Calculated properties

compound  case  method  remark  surface stress component parallel to the 5.18 Å lattice vector (positive = tensile) [N/m]  surface stress τ transverse to the 5.18 Å unit-cell edge (τ > 0 tensile) [N/m]  magnitude of the surface stress fxy (x along the 5.18 Å cell edge) [N/m]
slab model of the monoclinic HfO₂ (101) surface (P21/c, free-standing, 8 cation layers)  with 2 adsorbed H₂O per face in a 41 Å² surface unit cell  r2SCAN+rVV10  not checked against measurements  0.64  -0.58  0.01